DFT results

Q: What does r²SCANh give for Li2PtH6 [Fm-3m]?
A: The theoretical band gap is 3.95 eV.

Task: estimate the r²SCAN+D4 result for HgF2 [P6_3mc, No. 186].
Answer: theoretical band gap 1.26 eV